Simulation summary

Formula, Case, Method, max. AlF restoring force [eV/Å], Vertical displacement of AlF at maximum force [Å], Ejection angle from the surface normal as the AlF clears the surface [degrees], in-plane translational energy of AlF on leaving the surface [eV], Rotation-vibration kinetic energy of the AlF fragment as it breaks free of the surface [eV], E_k(slab) when the AlF gets clear of the surface [eV]
"initially bare Al(111), then modified (added F: 7.3 per nm²)", "recoil ejection of AlF from the surface, kick along the outward normal to the group AlF as a whole, which has 3 Al-F bonds to the surface and whose Al lies 1.58 Å below the highest atom, 0.83 nm² cell at 0 K, one trajectory after a recoil of 9.413 eV", r²SCAN molecular dynamics, 6.35, 0.76, 14, 0.05, 0.19, 1.01